We ran TM on HfWVN3 in #44 (remark: doubtful: it relaxed to a cell whose proportions differ from the given one's by over 8%) and found that its average volume per atom is 10.3 Å³/atom.
We ran PBEsol on Ni3Si in #139 and found that its (ρλ)_ab is 12.44 10⁻¹⁶ Ω m², its c-axis resistivity scaling figure of merit (ρ0λ) is 5.222 10⁻¹⁶ Ω m² and its ΔE relative to Pm-3m is 52.79 meV/atom.
When KLuSe2 in #164 ((10-10) biaxial strain, ε = +1%) is calculated with MGGAC, the calculated energy gap is 2.81 eV.
We ran vdW-DF-cx on Ca4BiTe2I in #139 and found that its calculated direct gap Eg,dir is 0.956 eV.
When Hf4Cr in #87 is calculated with r²SCAN, the min. optical phonon freq. at Γ (imag. as negative) is 36.25 cm-1.
When TiTa2C2 in Immm is calculated with PET-OMAD-S (machine-learned potential) (remark: without LO-TO splitting), the highest phonon wavenumber at q = 0 (without LO–TO splitting) is 684 cm-1.
We ran r²SCAN on Hf2Zr2O in #164 and found that its ΔEf is -1.05 eV/atom.
When CaMgPd2Al2 in P-3m1 is calculated with GAM (remark: doubtful: it relaxed to a cell whose proportions differ from the given one's by over 8%), the DOS within ~0.2 eV of EF is 0.248 states/eV per atom.